DFT results

Compound  Case  Method  Remark  Energy of the conduction valley at K relative to the valley between Γ and K (undoped host) [eV]  Change on doping in the energy of the conduction valley at K relative to the valley between Γ and K [eV]
2H-MoS2 (P63/mmc) with O on 2.08% of the S sites (7.7×10²⁰ cm⁻³)  bulk layered crystal, periodic array of neutral dopants, at the undoped r2SCAN+rVV10 lattice, no spin-orbit coupling  TASK on r²SCAN+rVV10 geometries  not checked against measurements  -0.071  -0.072